Simulation summary

Ba3In2P4 (space group C2/c), electrons by HSE06 with spin–orbit coupling => Seebeck coefficient at 600 K (doping 1e+18 per cm³) -657 μV/K, Seebeck coefficient at 600 K (doping 1e+19 per cm³) -460 μV/K, Seebeck coefficient at 600 K (doping 1e+20 per cm³) -273 μV/K, Seebeck coefficient at 600 K (doping 1e+21 per cm³) -112 μV/K
Ca2MgSi2O7 (space group P-421m), holes by r2SCAN with spin–orbit coupling => Seebeck coefficient at 900 K (doping 1e+18 per cm³) 858 μV/K, Seebeck coefficient at 900 K (doping 1e+19 per cm³) 659 μV/K, Seebeck coefficient at 900 K (doping 1e+20 per cm³) 461 μV/K, Seebeck coefficient at 900 K (doping 1e+21 per cm³) 261 μV/K
Ca2CuRuO6 (space group P2_1/c) by r2SCAN meta-GGA (remark: without LO-TO splitting) => top optical phonon 660 cm⁻¹
Sn2Ta2O7 (space group Fd-3m) by r2SCAN with spin–orbit coupling (remark: The undoped crystal's own electrons and holes change the coefficient by 10 μV/K or more up to 10¹⁸ per cm³ at 900 K, and the second set's often at heavier doping and lower temperature too. Those values hang on the gap, and on giving electrons and holes the same relaxation time. r2SCAN usually makes a gap too narrow. HSE06 gives these bands a gap of 2.27 eV; The holes are so heavy that they may hop rather than move in bands, which the calculation assumes) => undoped Seebeck coefficient with scattering by density of states (900 K) -656 μV/K
CuNi2SbO6 (space group R3) by r2SCAN+U => net moment 0.00 μB per atom
Na2ZnB6O11 (space group C2/c) by r2SCAN meta-GGA => largest Pockels coefficient 0.00 pm/V, largest n3r 0.00 pm/V, largest n3r over the permittivity along the field 0.00 pm/V
Ag2BeSiS4 (space group I-4) by r2SCAN meta-GGA (remark: signs depend on the cell's orientation) => electrons' part of the Pockels coefficient (r41) -1.04 pm/V, electrons' part of the Pockels coefficient (r63) -0.96 pm/V, electrons' part of the Pockels coefficient (r13) -0.36 pm/V, electrons' part of the Pockels coefficient (r51) -0.39 pm/V
CaCoSi2O6 (space group C2/c), T/K = 300 by r2SCAN+U => lattice thermal conductivity within one 100 nm grain (a) 4.2 W/(m K), lattice thermal conductivity within one 100 nm grain (b) 3.6 W/(m K), lattice thermal conductivity within one 100 nm grain (c) 7.4 W/(m K)